Ta2I2F11 in No. 5; r²SCAN+D3(BJ) (remark: doubtful); lattice constant a: 13.30 Å; lattice constant b: 8.467 Å; lattice constant c: 4.920 Å
Fe2Sr3TeO9 in No. 164; PBE+U; largest spin moment on one atom: 4.190 μB
GaFeMnAs in No. 4, +0.75% biaxial strain in the (010) plane; DFT (PBE); density of states within about 0.2 eV of the Fermi level: 0.625 states/eV per atom; spin polarisation near the Fermi level: -58.30 %; largest spin moment on one atom: 1.901 μB
MoWO4, 2D sheet; DFT (PBEsol); electron affinity: 5.4 eV
Bi3Mg2Ba3 in No. 115; PET-OMAD-S (machine-learned potential); volume: 38 Å³ per atom
HfC in P63mc; DFT (PBEsol); density: 10.21 g/cm³; mean distance to the nearest neighbour: 2.153 Å; lattice constant a: 3.572 Å; lattice constant c: 22.42 Å; mean distance from the Hf site to its 4 nearest neighbours: 2.161 Å [measured: HfC (cubic, Fm-3m): density = 12.76 g/cm³ (theoretical (fully dense))]
Co3Fe in No. 25; DFT (PBE); density of states within about 0.2 eV of the Fermi level: 1.107 states/eV per atom; mean Fermi velocity: 2.208 10⁵ m/s; spin polarisation near the Fermi level: -72.43 %; largest spin moment on one atom: 2.546 μB
GeBi2Te4, sheet, +3% biaxial strain in its plane; DFT (PBE) (remark: doubtful); ionization potential: 4.7 eV
SnSeTe in No. 156, on the lattice of PtSeTe; DFT-LDA; density of states within about 0.2 eV of the Fermi level: 0.364 states/eV per atom; mean Fermi velocity: 10.04 10⁵ m/s
K2NiF4-type MnK2F4, +1.5% uniaxial strain along [110]; SevenNet-l3i5+D3(BJ) (machine-learned potential); volume: 17 Å³ per atom
AlRhLi2 in No. 216, +3.6% uniaxial strain along [110], other dimensions held; r2SCAN meta-GGA (remark: doubtful); shortest distance from Li to its first shell of neighbours: 2.563 Å
osbornite (TiN), -0.75% biaxial strain in the (001) plane; MEAM (force field); lowest optical phonon at the zone centre (negative if imaginary): 453.1 cm⁻¹